cubic cobalt disilicide (CoSi₂) (No. 225), zinc-for-cobalt substitution (Zn_Co) / GGA-PBEsol (remark: not checked against measurements) / ΔEf relative to the most stable Zn site (Co-rich limit set by E_f = 0 for a native defect): 0.27 eV / ΔEf relative to the most stable Zn site (Si-rich limit set by E_f = 0 for a native defect): 0.00 eV / formation energy above that of the most favorable Zn site, for chemical potentials at the middle of their allowed range: 0.00 eV